Simulation summary

## GaHgIrRh (F-43m)
vdW-DF2 results
density of states within about 0.2 eV of the Fermi energy: 0.456 states/eV per atom
Fermi-surface average of v_F: 5.332 10⁵ m/s
C11: 151.8 GPa
C12: 107.8 GPa
C44: -41.77 GPa

## Sc2SiTe (R-3m), +1% biaxial strain in the (10-10) plane
TPSS results
density of states within about 0.2 eV of the Fermi energy: 0.197 states/eV per atom
Fermi-surface average of v_F: 5.477 10⁵ m/s

## Pd5SnSi (P4/mmm)
DFT (r2SCAN) results
density of states within about 0.2 eV of the Fermi energy: 0.142 states/eV per atom

## SiW2 (P-3m1)
hybrid DFT (HSE06) results
density of states within about 0.2 eV of the Fermi energy: 0.496 states/eV per atom
Fermi-surface average of v_F: 7.321 10⁵ m/s

## Heusler Co2FeIn
PBEsol+SOC results
density of states within about 0.2 eV of the Fermi energy: 0.404 states/eV per atom
maximum local spin moment: 2.814 μ_B
largest orbital moment magnitude on any atom: 0.062 μ_B

## Cu2HfSi2 (I4/mmm)
HSE12s+SOC results
density of states within about 0.2 eV of the Fermi energy: 0.184 states/eV per atom

## AsHf2Ti2 (P-3m1)
HSEsol results
density of states within about 0.2 eV of the Fermi energy: 0.471 states/eV per atom

## Ni5V (C2/m)
DFT (LDA) results
density of states within about 0.2 eV of the Fermi energy: 1.041 states/eV per atom

## Sc2Ag4Cu2B (I4/mmm), on the lattice of Sc2Rh4Cu2B
DFT (LDA) results
density of states within about 0.2 eV of the Fermi energy: 0.678 states/eV per atom

## MoNbSiTi (P4mm), at the lattice parameters of TiNbMoGa
DFT-PBEsol results
density of states within about 0.2 eV of the Fermi energy: 0.736 states/eV per atom
Fermi-surface average of v_F: 3.202 10⁵ m/s
intraband plasma frequency ω_p (isotropic average): 4.096 eV
basal-plane Drude plasma energy ħω_p: 4.302 eV
Drude plasma frequency for light polarized along c: 3.650 eV
orientation-averaged ρλ product: 11.09 10⁻¹⁶ Ω m²

## NbWSe3Te (P3m1)
HSE06+D3(BJ) results
density of states within about 0.2 eV of the Fermi energy: 0.464 states/eV per atom

## CInMoTa (P-6m2)
HSE03 results
density of states within about 0.2 eV of the Fermi energy: 0.401 states/eV per atom

## Au2InSb (R-3m), +0.8% [1-100] uniaxial strain
DFT (LDA) results
remark: doubtful: it relaxed to a cell whose proportions differ from the given one's by over 8%
density of states within about 0.2 eV of the Fermi energy: 0.395 states/eV per atom
Fermi-surface average of v_F: 11.32 10⁵ m/s
energy relative to the unstrained structure: 0.146 meV/atom
uniaxial stress (tension positive): 0.194 GPa

## NbCrN (P4/nmm), +2% uniaxial strain along [001]
r²SCAN+SOC results
density of states within about 0.2 eV of the Fermi energy: 0.356 states/eV per atom
energy relative to the unstrained structure: 5.901 meV/atom
uniaxial stress (tension positive): 8.160 GPa

## AuMg2Rh (Fm-3m)
r²SCAN-L results
density of states within about 0.2 eV of the Fermi energy: 0.491 states/eV per atom
Fermi-surface average of v_F: 6.120 10⁵ m/s

## AlAuTa2 (I4/mmm)
DFT (r2SCAN) results
density of states within about 0.2 eV of the Fermi energy: 0.536 states/eV per atom
Fermi-surface average of v_F: 4.706 10⁵ m/s
intraband plasma frequency ω_p (isotropic average): 5.469 eV
basal-plane Drude plasma energy ħω_p: 6.121 eV
orientation-averaged ρλ product: 11.51 10⁻¹⁶ Ω m²
product of resistivity and electron mean free path in the ab plane: 9.560 10⁻¹⁶ Ω m²

## GaZn5 (P-3m1), on the lattice of GaAl5
DFT (LDA) results
density of states within about 0.2 eV of the Fermi energy: 0.314 states/eV per atom

## Pd4Ti (I4/m), at the lattice parameters of TiCu4
hybrid DFT (HSE06) results
density of states within about 0.2 eV of the Fermi energy: 0.609 states/eV per atom

## Ge2La2TaZr (Immm)
hybrid DFT (HSE06) results
density of states within about 0.2 eV of the Fermi energy: 0.741 states/eV per atom
G_VRH: 33.44 GPa
Young's modulus E in the Hill approximation: 84.26 GPa
Poisson's ratio (Hill): 0.260
polycrystalline longitudinal sound velocity: 3.629 km s⁻¹
shear sound speed (polycrystalline): 2.067 km s⁻¹

## Ti4MoCo3 (P4/mmm)
rVV10 results
density of states within about 0.2 eV of the Fermi energy: 1.018 states/eV per atom

## AlTi2 (Cmcm), at the lattice parameters of V2Al
optB86b-vdW results
density of states within about 0.2 eV of the Fermi energy: 1.311 states/eV per atom
spin polarisation near the Fermi level: -2.36 %
maximum local spin moment: 0.287 μ_B

## MAX-phase CGaTa2
AM05 results
density of states within about 0.2 eV of the Fermi energy: 0.371 states/eV per atom

## Cu2Eu2GeSi (P-6m2), at the lattice parameters of Ca2Cu2SiGe
mBEEF results
remark: doubtful: it relaxed to a cell whose proportions differ from the given one's by over 8%
density of states within about 0.2 eV of the Fermi energy: 1.702 states/eV per atom
spin polarisation near the Fermi level: 76.99 %
maximum local spin moment: 6.605 μ_B

## Ag3CoAl4 (P4/mmm)
LDA (VWN) results
density of states within about 0.2 eV of the Fermi energy: 0.431 states/eV per atom
spin polarisation near the Fermi level: -13.28 %
maximum local spin moment: 0.343 μ_B

## ZrMoSe3Te (P3m1), +1.5% shear strain between [1-100] and [0001]
BEEF-vdW results
density of states within about 0.2 eV of the Fermi energy: 0.337 states/eV per atom
energy relative to the unstrained structure: 0.065 meV/atom
shear stress τ: 0.051 GPa

## 3R-tantalum(IV) sulfide
DFT (LDA) results
density of states within about 0.2 eV of the Fermi energy: 0.762 states/eV per atom
Fermi-surface average of v_F: 2.785 10⁵ m/s

## hafnium indium carbide (R3m)
mBEEF results
density of states within about 0.2 eV of the Fermi energy: 0.236 states/eV per atom
Fermi-surface average of v_F: 6.433 10⁵ m/s

## AuBaInZn (R3m)
optB88-vdW results
density of states within about 0.2 eV of the Fermi energy: 0.787 states/eV per atom
Fermi-surface average of v_F: 3.920 10⁵ m/s

## Cl4OOsTl (C2/m)
rVV10 results
density of states within about 0.2 eV of the Fermi energy: 0.536 states/eV per atom
G_VRH: 22.53 GPa
Young's modulus E in the Hill approximation: 56.43 GPa
Poisson's ratio (Hill): 0.252

## MnCoP4 (P2/m)
DFT-PBEsol results
density of states within about 0.2 eV of the Fermi energy: 0.283 states/eV per atom
spin polarisation near the Fermi level: -20.63 %
maximum local spin moment: 0.446 μ_B

## Cd4SnTe5 (R-3m)
hybrid DFT (HSE06) results
density of states within about 0.2 eV of the Fermi energy: 0.147 states/eV per atom

## AlF6Ni (R-3), at the lattice parameters of CrNiF6
DFT (LDA) results
density of states within about 0.2 eV of the Fermi energy: 0.656 states/eV per atom
spin polarisation near the Fermi level: 92.53 %
maximum local spin moment: 0.747 μ_B